1. Ta-W-Ti compound Ta3W4Ti (space group Pmm2, no. 25): HSEsol theoretical bandgap 0.00 eV
2. AlAsSeSi (space group P3m1, no. 156): TASK theoretical bandgap 1.88 eV